Simulation summary

With r2SCAN, we obtain for Y₃PdZn₂Al₃ (space group P6̄2m) an enthalpy of formation of -0.7 eV atom⁻¹.
With r2SCAN+D3(BJ), we obtain for HfTiZrS₃Se₃ (space group R3) an enthalpy of formation of -1.6 eV atom⁻¹.
Calculations on ZrCu₄Cd (space group F4̄3m) with PET-OMat-S (machine-learned potential) yield an enthalpy of formation of -0.1 eV atom⁻¹.
With optB88-vdW, we obtain for Pt2SiSn (space group Fdd2) (remark: doubtful: it includes the strain energy of another functional's geometry) an enthalpy of formation of -0.4 eV atom⁻¹.
With HSE06, we obtain for Ag₂SiTe₃ (space group Cc) an enthalpy of formation of -0.2 eV atom⁻¹.
Calculations on Zr₃SnSi (space group Cmmm) with r2SCAN yield an enthalpy of formation of -0.7 eV atom⁻¹.
With PBEsol, we obtain for InGa5P2As4 (space group P3m1) an enthalpy of formation of -0.3 eV atom⁻¹.
With PBEsol, we obtain for LaTi₂FeO₆ (space group R3) an enthalpy of formation of -2.8 eV atom⁻¹.
Calculations on KAl₆ (space group Pm3̄m) with PET-OMAD-S (machine-learned potential) yield an enthalpy of formation of 0.4 eV atom⁻¹.
Calculations on Ni₇PdAl₄ (space group Pm) with rMS-RPBEl (remark: doubtful: it includes the strain energy of another functional's geometry) yield an enthalpy of formation of -0.5 eV atom⁻¹.
Calculations on GaGdO₃ (space group Cmcm) with SevenNet-0 (machine-learned potential) yield an enthalpy of formation of -2.6 eV atom⁻¹.
With MACE-MPA-0 (machine-learned potential), we obtain for SnCu₃O₄ (space group Pc) (remark: doubtful: it relaxed to a cell whose proportions differ from the given one's by over 8%) an enthalpy of formation of -0.8 eV atom⁻¹.